Computed values

Formula & Space group & System & Theory & Remark & Result \\
\hline
Cu2InGaSe4 & I-4 & +2% uniaxial strain along [110] & DFT-PBEsol & without LO-TO splitting & highest Γ-point phonon frequency 231 cm-1 \\
tetragonal ordered BeS$_{0.5}$Se$_{0.5}$ & P$\bar{4}$m2, tetragonal & pressurized to 1.5 GPa & PET-OMat-S+D3(BJ) (machine-learned potential) & - & atomic volume 15.0 Å^3/atom \\
Al4CO4 & Cmc21 & +2.25% uniaxial strain along [001], other dimensions held & DD-RSH-CAM & - & computed E$_{gap}$ 6.50 eV \\
cubic CuInAl$_{4}$O$_{8}$ & F$\bar{4}$3m, cubic & - & evGW0@r2SCAN & - & computed E$_{gap}$ 1.90 eV \\
tetragonal MgSc$_{3}$Pd$_{2}$ & P4/mmm, tetragonal & - & DFT-PBEsol & - & atomic volume 19.0 Å^3/atom \\
orthorhombic Hf$_{3}$NbTa$_{4}$Ge$_{4}$ & Amm2, orthorhombic & - & DFT (r2SCAN) & - & crystallographic density D$_{x}$ 12.64 g cm⁻³; average nearest-neighbor distance 2.732 angstrom; lattice parameter a 5.430 angstrom; length of lattice vector b 5.430 angstrom; lattice parameter c 14.63 angstrom; avg. distance from Hf to its 5 NNs 2.770 angstrom \\
orthorhombic YZn$_{3}$Ni$_{2}$ & Cmmm, orthorhombic & - & DFT-PBEsol & - & electronic density of states near the Fermi level (within about 0.2 eV) 0.575 states/eV per atom; Hill-averaged shear modulus G$_{H}$ 55.67 GPa; E$_{Hill}$ 144.8 GPa; isotropic Poisson ratio (VRH) 0.300; longitudinal wave speed c$_{L}$ in a polycrystal 5.093 km/s; polycrystalline shear wave velocity 2.721 km/s \\
Na4Zn & I4/mmm & - & DFT (r2SCAN) & - & bulk modulus K 10 GPa \\
tetragonal In$_{3}$Ga$_{2}$Al$_{2}$Sb$_{7}$ & I$\bar{4}$m2, tetragonal & - & PET-MAD-S 1.6+D3(BJ) (machine-learned potential) & without LO-TO splitting & highest Γ-point phonon frequency 323 cm-1 \\
orthorhombic AgCu$_{2}$PS$_{4}$ & Pmn2$_{1}$, orthorhombic & under uniaxial strain of +2.4% in the [010] direction & hybrid DFT (HSE06) & - & computed E$_{gap}$ 2.45 eV \\
monoclinic Au$_{4}$AgIn & C2/m, monoclinic & under uniaxial strain of -1.6% in the [001] direction & optB86b-vdW & - & electronic density of states near the Fermi level (within about 0.2 eV) 0.301 states/eV per atom \\
rhombohedral La$_{2}$PdTe & R$\bar{3}$m, rhombohedral & - & DFT (r2SCAN) & without LO-TO splitting & highest Γ-point phonon frequency 131 cm-1 \\
tetragonal ordered NaIn$_{0.5}$Ga$_{0.5}$S$_{2}$ & I$\bar{4}$, tetragonal & constrained to the Na$_{2}$InGaSe$_{4}$ lattice & DFT-PBEsol & - & computed min. direct gap 1.872 eV \\
tetragonal Sc$_{5}$Co$_{4}$Cu & P4/mmm, tetragonal & - & DFT-PBEsol & - & bulk modulus K 122 GPa \\
Ag2ZnSiS4 & I-4 & +0.8% uniaxial strain along [110] & PET-OMat-S (machine-learned potential) & - & lowest zone-center optical phonon frequency (negative if imaginary) 33.29 cm-1 \\
orthorhombic Zr$_{2}$O & Pnnm, orthorhombic & - & DFT-PBEsol & - & atomic volume 15.4 Å^3/atom \\
cubic RbBaAs & F$\bar{4}$3m, cubic & - & DFT (r2SCAN) & - & CBM effective mass 0.25 m_e \\
cubic Mn$_{2}$IrIn & F$\bar{4}$3m, cubic & - & PET-OMat-S (machine-learned potential) & not the ground state & formation energy from the elements -0.01 eV per atom \\
monoclinic Pb$_{2}$ZnO$_{2}$BrCl & Cm, monoclinic & - & r2SCAN+rVV10 & - & crystallographic density D$_{x}$ 7.242 g cm⁻³; average nearest-neighbor distance 2.266 angstrom; lattice parameter a 11.53 angstrom; length of lattice vector b 3.827 angstrom; lattice parameter c 7.674 angstrom; conventional-cell β 121.9 degrees \\
monoclinic ordered NbS$_{1.5}$Se$_{0.5}$ & Pm, monoclinic & - & HSE06+D3(BJ) & - & atomic volume 18.7 Å^3/atom \\
PbMnF6 & R-3m & - & DFT (r2SCAN) & - & CBM effective mass 0.89 m_e \\
cubic CaYCuAg & F$\bar{4}$3m, cubic & constrained to the CaYAuAg lattice & DFT-PBEsol & - & room-temperature resistivity 19.2 μΩ-cm \\
monoclinic Bi$_{2}$SbAsSe$_{2}$Te$_{4}$ & Pm, monoclinic & - & r2SCAN+rVV10 & - & formation energy from the elements -0.22 eV per atom \\
monoclinic Cd$_{2}$HgSeTe$_{2}$ & Cm, monoclinic & applied [001]–[010] shear of +3.38% & DFT-PBEsol & doubtful: the gap is so narrow that the bands may be crossed or inverted & computed min. direct gap 0.095 eV \\
orthorhombic NbVO$_{5}$ & Pmn2$_{1}$, orthorhombic & - & DFT (r2SCAN) & - & ε(0) 40.1 \\
tetragonal Nb$_{4}$Co$_{3}$Ir & I4/mmm, tetragonal & - & DFT (r2SCAN) & - & electronic density of states near the Fermi level (within about 0.4 eV) 0.993 states/eV per atom; largest normal-mode wavenumber at the simulation cell's Brillouin-zone center 272.6 cm-1; alloy formation enthalpy from the P4/mmm parent compounds NbIr and NbCo 16.50 meV atom⁻¹ \\
orthorhombic SrRuO$_{3}$ (SRO) & Imma, orthorhombic & - & DFT-PBEsol & without LO-TO splitting & highest Γ-point phonon frequency 663 cm-1 \\
CdHgSTe & Pmm2 & -0.8% biaxial strain in the (001) plane & DFT (r2SCAN) & - & lattice parameter a 4.401 angstrom; length of lattice vector b 4.404 angstrom; lattice parameter c 12.40 angstrom; crystallographic density D$_{x}$ 6.530 g cm⁻³; average nearest-neighbor distance 2.666 angstrom; shortest Cd–neighbor distance in the first coordination shell 2.566 angstrom \\
trigonal NaLi$_{2}$LaSb$_{2}$ & P$\bar{3}$m1, trigonal & - & DFT (r2SCAN) & - & atomic volume 24.6 Å^3/atom \\
rhombohedral La$_{3}$Se$_{2}$SF$_{3}$ & R32, rhombohedral & - & PET-MAD-S 1.6+D3(BJ) (machine-learned potential) & without LO-TO splitting & highest Γ-point phonon frequency 337 cm-1 \\
cubic MnAlTe & F$\bar{4}$3m, cubic & constrained to the MnRhTe lattice & DFT (LDA) & - & electronic density of states near the Fermi level (within about 0.2 eV) 1.034 states/eV per atom; average v$_{F}$ 3.345 10⁵ m/s; DOS spin polarization near E$_{F}$ -54.84 %; maximum local spin moment 2.775 μ_B \\
monoclinic Cu$_{2}$MgSiS$_{3}$Te & Cm, monoclinic & - & DFT (LDA) & - & atomic volume 19.9 Å^3/atom \\